Calculated properties

ordered Ga0.75Al0.25P [P-43m, No. 215] was studied in r²SCAN, where its gallium 4s occupation number per atom equals 1.0, its occupied Ga 4s band centre relative to the VBM equals -7.07 eV, its gallium 4p occupation number per atom equals 1.9, its aluminum 3p occupation number per atom equals 1.7, its phosphorus 3p occupation number per atom equals 3.8 and its occupied P 3p band centre relative to the VBM equals -2.88 eV. Within r²SCAN+rVV10, Ba3As2 [P-3m1] is found to have a formation energy of -1.3 eV per atom. Within r²SCAN, Ta2LaSrO3N3 [P1, No. 1] is found to have a lanthanum 5d occupation number per atom of 1.2, an occupied La 5d band centre relative to the VBM of -3.38 eV, a lanthanum 4f occupation number per atom of 0.2, an occupied La 4f band centre relative to the VBM of -2.24 eV, a tantalum 5d occupation number per atom of 2.5 and an occupied Ta 5d band centre relative to the VBM of -4.12 eV. GaPtNd [Pnma, No. 62] was studied in r²SCAN, where its density of states at the Fermi level equals 0.54 per eV per atom. LiCuNp2O2Te2 [P-4m2] was studied in r²SCAN, where its distance between the nearest neptunium and oxygen atoms equals 2.37 angstrom, its distance between the nearest copper and tellurium atoms equals 2.66 angstrom and its distance between the nearest lithium and tellurium atoms equals 2.66 angstrom. Within r²SCAN, In4AuPdSr2 [Amm2, No. 38] is found to have a density of states at the Fermi level of 0.38 per eV per atom. NaPuWO4(SO4) [I-4] was studied in r²SCAN, where its hole eff. mass (ab plane) equals 29 m₀. Within r²SCAN, HfY2Ge2 [P4/mbm, No. 127] is found to have a formation energy of -0.8 eV per atom. NbCoSr3O7 [Aea2, No. 41] was studied in r²SCAN+U, where its effective mass of electrons equals 0.51 m₀. Within r²SCAN+U shifted to the HSE06 gap, Mn2MgAg2O6 [R-3, No. 148] is found to have a computed optical absorption onset relative to E_g of 0.08 eV, a direct-transition absorption onset at α = 10 × 10⁴ cm⁻¹ of 3.03 eV, an absorption coefficient at 589 nm from direct transitions of 0.00 per μm and an ideal solar cell efficiency for a 0.5 μm thick absorber with direct absorption only of 9.3 %. Within r²SCAN+U, MnCo3MgO8 [C2, No. 5] is found to have a V/N of 10 Å³ per atom. La2Co3Sn5 [Ibam] was studied in r²SCAN, where its net magnetic moment μ equals 0.0 μ_B/atom. AlNb2Te4 [P21/c] was studied in r²SCAN+rVV10, where its magnetisation μ_0M equals 0.030 T and its degree of spin polarisation at the Fermi energy equals 3 %. Mn2Yb [Ama2, No. 40] was studied in r²SCAN, where its net magnetic moment μ equals 0.0 μ_B/atom. Ba4AsI2Cl [P2/m, No. 10] was studied in r²SCAN+rVV10, where its absolute value of eQV_zz/h at the chlorine nucleus equals 1.76 MHz and its Cl NQR frequency ν_NQR (highest line) equals 0.907 MHz. LaBa2GeSe5 [Cmc21, No. 36] was studied in r²SCAN+rVV10, where its density of states at the Fermi level equals 0.045 per eV per atom. Within r²SCAN+rVV10, InBa5I4 [I4/m, No. 87] is found to have a Ba 5d PDOS at E_F (states/eV/Ba atom) of 0.50, an In 5s PDOS at E_F (states/eV/In atom) of 0.002, an In 5p PDOS at E_F (states/eV/In atom) of 0.38 and an I 5p PDOS at E_F (states/eV/I atom) of 0.028. Within r²SCAN, Cu2LaO4 [I41/a, No. 88] is found to have a K/G of 3.05, a compressional wave velocity of 5.91 km s⁻¹, a transverse sound velocity of 2.82 km s⁻¹, an average sound velocity of 3.17 km s⁻¹, a Θ_D of 412 K and an amorphous limit of the lattice thermal conductivity of 1.2 W/(m·K). Sc2YB6 [P6/mmm, No. 191] was studied in r²SCAN, where its hyperbolic spectral bandwidth Δ(ħω) equals 0.00 eV and its mean ε2 over 800–2500 nm (interband only, no Drude term) equals 1.6. VNbCAs [P-3m1, No. 164] was studied in r²SCAN, where its volume-normalized absorption cross section of a small nanosphere in water (400–700 nm) equals 14 μm²/μm³ and its volume-normalized absorption cross section of a small nanosphere in water (700–1350 nm) equals 4.5 μm²/μm³. Within r²SCAN, CuUP2 [I4/mmm, No. 139] is found to have a real part of the dielectric function at 633 nm of 7.0 and an imaginary part of the dielectric function at 633 nm of 22. InCo4Mg [F-43m, No. 216] was studied in r²SCAN + spin-orbit coupling, where its spin-only magnetisation equals 1.01 T. Pt2RhCo5 [I4mm, No. 107] was studied in r²SCAN, where its magnetisation μ_0M equals 1.37 T and its degree of spin polarisation at the Fermi energy equals -53 %. Within r²SCAN+U, Pu3NpK4O12 [C2/m, No. 12] is found to have a V/N of 16 Å³ per atom. Within r²SCAN+rVV10, SbOSe [C2, No. 5] is found to have a selenium 4p occupation number per atom of 4.2 and an occupied Se 4p band centre relative to the VBM of -3.10 eV. Within r²SCAN+rVV10, Th(C2O4)2·4H2O [C2/c, No. 15] is found to have a computed spin-orbit-corrected direct band-gap energy of 3.71 eV. LaAu4Ge2 [P42/mnm] was studied in r²SCAN, where its formation energy equals -0.4 eV per atom. Within r²SCAN+rVV10, RuLa4Te3 [P2/c, No. 13] is found to have a zz component of the Ru electric-field-gradient tensor in its principal axis system of -22.1 ×10²¹ V/m², a Ru quadrupolar asymmetry parameter η_Q of 0.04, an absolute value of eQV_zz/h at the ruthenium nucleus of 246 MHz and a Ru NQR frequency ν_NQR (highest line) of 73.8 MHz. Within r²SCAN+rVV10, SnSbF5 [Pbcm, No. 57] is found to have a DOS effective mass m*_DOS (holes) of 4.5 m₀, a valence band effective density of states N_v at room temperature of 2.4e+20 cm^-3 and a VB1–VB2 splitting of 0.00 eV. Within r²SCAN+rVV10, C16H16N2O4Zn [P2/c] is found to have a ⟨q_Bader⟩(N) of -1.35 e, a ⟨q_Bader⟩(H) of 0.07 e, a ⟨q_Bader⟩(Zn) of 1.31 e, a ⟨q_Bader⟩(C) of 0.33 e and a ⟨q_Bader⟩(O) of -1.28 e. Within r²SCAN, RaGeF6 [R-3] is found to have a VB1–VB2 splitting of 0.12 eV. Within r²SCAN, AlNiFeHf [F-43m, No. 216] is found to have a computed VBM–CBM gap of 0.0 eV.